{"formula": "L21 Co2FeAl", "case": "substitutional Zn on the Al site, 1 in 8", "xc": "PET-OMat-S (machine-learned potential)", "substitution energy [eV]": 1.17}
{"formula": "NbWS3Se", "case": "substitutional Sb on the Se site in a sheet, 1 in 6", "xc": "GGA-PBEsol", "density of states within about 0.4 eV of the Fermi level [states/eV per atom]": 0.464}
{"formula": "Nb5Mo4", "sg": "P-3m1", "xc": "PET-MAD-S 1.6 (machine-learned potential)", "lowest optical phonon at the zone centre (negative if imaginary) [cm⁻¹]": 107.5}
{"formula": "Ba2Cu3O5(100) slab", "sg": "Cmmm", "case": "5.9 Å film", "xc": "GGA-PBEsol", "work function [eV]": 3.65}